Calculated properties

r2SCAN predicts that Zr5Fe4Ag (P4/mmm) has an imaginary part of the interband dielectric function at 0.5 eV of 74, an imaginary part of the interband dielectric function at 0.75 eV of 57, an imaginary part of the interband dielectric function at 1 eV of 40, an imaginary part of the interband dielectric function at 1.25 eV of 32, an imaginary part of the interband dielectric function at 1.5 eV of 25 and an imaginary part of the interband dielectric function at 2 eV of 20.
r2SCAN+rVV10 gives BaIrAuSb2 (P4/nmm) an imaginary part of the interband dielectric function at 3 eV of 9.2 and an imaginary part of the interband dielectric function at 5 eV of 8.1.